First-principles data

Within PET-OMat-S (machine-learned potential), CaPtAl2 (R3m) is found to have an elastic stiffness c44 of 27.58 GPa, a Poisson's ratio (Voigt–Reuss–Hill average) of 0.269, a longitudinal wave speed cL in a polycrystal of 4.517 km s⁻¹, a polycrystalline transverse sound velocity of 2.539 km s⁻¹ and a θD from the mean sound velocity of 301.6 K.
NbIn3 (I4/mmm) was studied in PET-OMat-S (machine-learned potential), where its elastic stiffness c44 equals 38.23 GPa, its Poisson's ratio (Voigt–Reuss–Hill average) equals 0.298, its longitudinal wave speed cL in a polycrystal equals 4.094 km s⁻¹, its polycrystalline transverse sound velocity equals 2.196 km s⁻¹ and its θD from the mean sound velocity equals 262.9 K.